Simulation summary

Compound & Symmetry & Theory & Result & lab value \\
\hline
Y$_6$Fe$_{13}$Sn & I4/mcm, no. 140 & r²SCAN & ρ 6.23 g cm⁻³; E$_{compound}$ − E$_{competing}$ phases -21 meV per atom; cohesive energy 4.58 eV per atom; N(E$_F$) 0.46 per eV per atom & - \\
sellaite (MgF$_2$) & - & r²SCAN & ρ 3.18 g cm⁻³; E$_{compound}$ − E$_{competing}$ phases -3803 meV per atom; cohesive energy 4.99 eV per atom & density = 3.177 g/cm³ (sellaite, X-ray), cohesive energy = 5.08 eV per atom \\
CuTa8Mo7O32 & Fmmm & r2SCAN+U & ρ 7.85 g cm⁻³; E$_{compound}$ − E$_{competing}$ phases 46 meV per atom & - \\
Dy$_5$Os$_2$O$_{12}$ & C2/m, no. 12 & r²SCAN & ρ 9.27 g cm⁻³; E$_{compound}$ − E$_{competing}$ phases 4 meV per atom & - \\
Fe$_7$Ni$_2$ & P-3m1, no. 164 & r²SCAN & ρ 8.08 g cm⁻³; E$_{compound}$ − E$_{competing}$ phases 24 meV per atom; cohesive energy 4.70 eV per atom; N(E$_F$) 0.58 per eV per atom & - \\
Nb$_8$Si$_{11}$As$_5$ & P4mm, no. 99 & r²SCAN & ρ 6.20 g cm⁻³; E$_{compound}$ − E$_{competing}$ phases 43 meV per atom; cohesive energy 5.44 eV per atom; N(E$_F$) 0.24 per eV per atom & - \\
WGa$_2$ & I4/mmm, no. 139 & r²SCAN & ρ 11.77 g cm⁻³; cohesive energy 4.27 eV per atom; N(E$_F$) 0.66 per eV per atom & - \\
SnTaO$_3$ & C2, no. 5 & r²SCAN & ρ 6.91 g cm⁻³; E$_{compound}$ − E$_{competing}$ phases 108 meV per atom; cohesive energy 6.31 eV per atom; N(E$_F$) 0.01 per eV per atom & - \\
Li$_6$MgHf$_2$Zr$_2$N$_8$ & R-3m, no. 166 & r²SCAN & ρ 6.10 g cm⁻³; E$_{compound}$ − E$_{competing}$ phases 7 meV per atom; cohesive energy 5.27 eV per atom & - \\
LaPt$_4$Hg & Cmmm, no. 65 & r²SCAN & ρ 15.74 g cm⁻³; E$_{compound}$ − E$_{competing}$ phases 137 meV per atom; cohesive energy 5.24 eV per atom; N(E$_F$) 0.45 per eV per atom & - \\
CuHfTe$_2$ & P3m1, no. 156 & r²SCAN & ρ 8.17 g cm⁻³; E$_{compound}$ − E$_{competing}$ phases 299 meV per atom; cohesive energy 4.14 eV per atom; N(E$_F$) 0.58 per eV per atom & - \\
Be$_3$AlN$_3$ & P6$_3$/mmc, no. 194 & r²SCAN & ρ 3.17 g cm⁻³; E$_{compound}$ − E$_{competing}$ phases 76 meV per atom; cohesive energy 5.45 eV per atom & - \\
InAl$_2$Cl$_7$ & C2, no. 5 & r²SCAN & ρ 2.26 g cm⁻³; E$_{compound}$ − E$_{competing}$ phases 18 meV per atom; cohesive energy 3.51 eV per atom & - \\
Hf$_8$Zr$_{13}$Nb$_6$N$_{27}$ & Fm-3m, no. 225 & r²SCAN & ρ 9.39 g cm⁻³; E$_{compound}$ − E$_{competing}$ phases 76 meV per atom; cohesive energy 7.17 eV per atom; N(E$_F$) 0.34 per eV per atom & - \\
Mn$_3$AlC & Pnma, no. 62 & r²SCAN & ρ 5.77 g cm⁻³; E$_{compound}$ − E$_{competing}$ phases 27 meV per atom; cohesive energy 4.34 eV per atom; N(E$_F$) 0.34 per eV per atom & - \\
AlVO$_4$ & P-1, no. 2 & r2SCAN+U & ρ 3.33 g cm⁻³; E$_{compound}$ − E$_{competing}$ phases -34 meV per atom & - \\